First-principles data

Crystal	Space group	System	Method	Remark	Result
Gd2S3-type Y2O3	Pnma	(001) surface, 12.8 Å film	hybrid DFT (HSE06)	-	ionisation energy 5.1 eV
CaCu2Zn2	I4/mmm, no. 139	-	vdW-DF2	-	N(E) within ~0.4 eV of EF 0.467 states/eV per atom
Mg4Zn4S5Se3	P3m1	neutral Zn vacancy (site 1 of 4), 48-atom cell, from the pure elements	DFT-PBEsol	doubtful	energy of formation 4.2 eV
CdSb6S8I4	P-1	neutral Sb vacancy (site 3 of 3), 38-atom cell	DFT-PBEsol	-	average displacement of first-nearest-neighbor atoms away from the defect site 0.273 Å; maximum host-atom displacement Δr_max 0.745 Å
Bi2Ra2Zn	Ibam, no. 72	-	HISS	-	calculated minimum direct band gap 1.055 eV; hole effective mass mh* harmonically averaged over directions 0.186 m_e
Si2N2O	Cmc21	Na substituting for Si, 1 in 12	DD-r²SCANH	-	calculated largest spacing between adjacent energy levels near the Fermi level 3.331 eV; calculated electronic gap between occupied and empty levels 2.853 eV; total magnetic moment per cell 3 Bohr magnetons; largest local spin magnetic moment μ_spin 0.633 Bohr magnetons
MoTa3Zn8	P3m1, no. 156	neutral V(Zn) center (site 3 of 4), 36-atom host supercell, chemical potentials taken from the elemental phases	r²SCAN+SOC	doubtful: it includes the strain energy of another functional's geometry	energy of formation 2.0 eV
CdAlBiTe	R3m	P substituting for Te, 1 in 7	hybrid DFT (HSE06)	-	calculated largest spacing between adjacent energy levels near the Fermi level 0.557 eV; calculated electronic gap between occupied and empty levels 0.000 eV